compound; symmetry; case; method; free-carrier plasma frequency ωp [eV]
GeP; Fm-3m; wavelength: 800, thickness: 10; PBEsol, from the optical spectrum; 10.19